First-principles data

We ran r2SCAN-D4//PBE0-D3(BJ) on the gas-phase reaction Fe(dmamp)3 → Fe(dmamp)2 + dmamp (dmamp: 1-dimethylamino-2-methyl-2-propoxo) (remark: not checked against measurements; a ground state's spin is unsure) and found that its bond dissociation enthalpy, ΔH_298 is 261.4 kJ mol⁻¹.